{"formula": "tetragonal Nb₂Rh", "sg": "I4/mcm", "xc": "DFT-PBEsol", "E_form [eV/atom]": -0.26}
{"formula": "Pt3SSe5", "sg": "R3", "xc": "r2SCAN+D3(BJ)", "E_form [eV/atom]": -0.45}
{"formula": "rhombohedral Sn₂TiSiO₆", "sg": "R3", "xc": "DFT-HSE06", "remark": "doubtful: it includes the strain energy of another functional's geometry", "E_form [eV/atom]": -2.27}
{"formula": "hexagonal ZrNbGaC", "sg": "P6̄m2", "xc": "DFT-HSE06", "E_form [eV/atom]": -0.78}